Simulation summary

According to DFT (r2SCAN), Ni substituting for Rh at the Σ5 (310)[001] symmetric tilt grain boundary in CsCl-type RhAl (substituting on the most open Rh site, one solute atom per 0.84 nm²) (remark: not checked against measurements) has a segregation energy from a substitutional site in bulk RhAl (negative if bound) of 0.07 eV. At the r2SCAN with half a core hole level, an O atom (neighbours Ga at 1.87 Å (which has 5 O), Zn at 1.93 Å (5 O), In at 2.09 Å (5 O)) in amorphous In-Ga-Zn oxide (In:Ga:Zn = 3:2:1) (defect-free, quenched sample 6, 1 eV broadening, energy scale calibrated to ZnO's measured peak) (remark: such values missed their lab check; a learned potential made the glass) shows an onset of the O K-edge absorption (where the cross-section reaches 0.25 Mb) of 531.73 eV, a centroid of the O K-edge absorption (over 528 to 548 eV) of 539.09 eV, a peak energy of the O K-edge absorption (1st of 3 peaks) of 534.7 eV, a peak energy of the O K-edge absorption (2nd of 3 peaks) of 539.3 eV and a peak energy of the O K-edge absorption (3rd of 3 peaks) of 544.3 eV. At the rev-vdW-DF2//r2SCAN+rVV10 level, the etch reaction TiO2(s) + 4 iPrOH(g) → Ti(OiPr)4(g) + 2 H2O(g) of TiO$_2$ in its bulk form (space group P42/mnm) (remark: only r2SCAN+rVV10 has a lab check's verdict) shows an overall reaction energy per atom removed of 0.48 eV. At the DFT (r2SCAN) level, an O atom (bonded to 3 In and 1 Zn; 3.83 Å from the defect) at interstitial H (charge +1; as a hydroxyl; nearest metals In at 2.5 Å, In at 2.6 Å, In at 2.7 Å, In at 2.8 Å and In at 3.2 Å) in amorphous indium zinc oxide with an atomic In:Zn ratio of 5:1 (remark: such values missed their lab check; a learned potential made the glass) shows a quadrupole coupling C_Q of ¹⁷O of 2.88 MHz and a field-gradient asymmetry η of 0.72. According to harmonic transition-state theory on RPBE//rev-vdW-DF2, the reaction Ru(Me-amd)2(CO)2* → Ru(Me-amd)(CO)2* + Me-amd* on Al-terminated RuAl(100) precovered with 14.9 Al per nm² (1.61 nm² cell, Me-amd: N,N'-dimethylacetamidinate) (remark: the surface itself rearranges; the layer is metastable; DFT didn't follow the whole path; may be too fast, as any rise to the separated fragments isn't counted) has a log10 of the reaction probability per collision from the gas (300 °C) of -25.4. At the HSE06 ΔSCF on r2SCAN+rVV10 geometries level, a surface Ta atom (bonded to 5 O, and to Br of the adsorbate; 1.9 Å below the adsorbate-free surface's top heavy atom) beside reacted HBr (split into Br (on Ta) and H (on O)) on OH-terminated amorphous Ta$_2$O$_5$ (4.7 OH nm⁻²) (coverage = 0.79/nm2) (remark: its lab check passed, but had no case like this; one small patch, and a learned potential made the glass; the surface is metastable, as it has a lower form; its calibration, in a metal, may not carry over; other products may be lower; less sure for a transition metal in a compound) shows a core-level Ta 4f7/2 binding energy (from the vacuum level of the adsorbate-free surface, calibrated to one measured line) of 31.15 eV. According to hybrid DFT (HSE06), the point defect Ni$_\text{i}$ in monoclinic hafnium dioxide (total magnetic moment 1 μB for q = -1 and 0 μB for q = -2) (remark: one charge is never the lowest (negative U); a lower electronic state was found; one vibration describes it poorly; such values missed their lab check) has a Huang Rhys factor (charge -1, from the geometry of charge -2) of 54, an effective phonon energy (charge -1, along the -1/-2 configuration coordinate) of 29 meV, a Huang Rhys factor (charge -2, from the geometry of charge -1) of 48 and an effective phonon energy (charge -2, along the -1/-2 configuration coordinate) of 23 meV. According to hybrid DFT (HSE06), the B$_\text{Si}$-Ga$_\text{Si}$ associate in 4H-carborundum (4H polytype, charge -1, spin 1/2, on the hexagonal site of Si and the hexagonal site of Si, about C1 symmetry, nucleus: Si with 4 C at 1.88 to 1.90 Å, 1.89 Å from the atom with the most spin) (remark: the isotropic part lacks core polarization) has an isotropic ²⁹Si hyperfine coupling a of 21.0 MHz and an axial ²⁹Si hyperfine coupling b (A∥ = a + 2b) of 0.44 MHz.